Calculations on RuAl6 (Cmcm) (r2SCAN structure, axes b < a < c) with GGA-PBEsol yield a ballistic-limit conductance per cross-sectional area, current crossing the (111) plane of 0.324 ×10¹⁵ S/m².

Calculations on the gas-phase dissociation Cu(acac)(NH3) → Cu(NH3) + acac (acac: acetylacetonato) with PBE0-D3(BJ)//ωB97X-D3(BJ) (remark: not checked against measurements) yield a D_0 of 3.91 eV.

With RPBE on rescaled rev-vdW-DF2 geometries, we obtain for Mg_Rh in the outermost atomic layer of Rh(111) (remark: the same calculation in rev-vdW-DF2 missed its lab check on pure metals) a ΔE_sub (Mg from Mg(s), Rh to Rh(s)) of -1.24 eV and a segregation energy relative to the equivalent site 4.3 Å below the surface (negative if this site is favored) of -0.65 eV.

Calculations on (cyclopentadienyl)tris(dimethylamido)hafnium adsorbed on a full inhibitor layer of CF3COOH (bound by CF3COOH → C2O2F3* + ½ H2; 6.1 per nm²), less one molecule per cell, on clean Cu(111) (at a gas pressure of 10 Pa, in a 1.48 nm² simulation cell) with transition-state theory on rev-vdW-DF2//r²SCAN+rVV10 (remark: not checked against measurements; the adsorbed precursor is ionized, so this holds only at about one per cell; with estimated vibrations) yield a log10 θ_eq of the intact molecule at 250 °C, neglecting reactions of -7.0.